{"compound": "InGaZnO₄ (amorphous, low density, 5.24 g/cm³)", "system": "H atom (neighbours Ga at 1.59 Å (which has 4 O), Zn at 1.91 Å (3 O); nearest O at 2.76 and 2.84 Å) at an O vacancy holding two H (charge 0; as two H on metals; the missing O was bonded to 2 Ga and 1 Zn; nearest metals Ga at 1.9 Å, Zn at 2.1 Å, Ga at 2.2 Å, In at 3.4 Å and Ga at 3.7 Å)", "method": "LAK on r2SCAN geometries", "remark": "such values missed their lab check, which had only other elements; a learned potential made the glass", "²H quadrupolar coupling constant (C_Q) [MHz]": 0.087, "electric-field-gradient (EFG) asymmetry η": 0.09}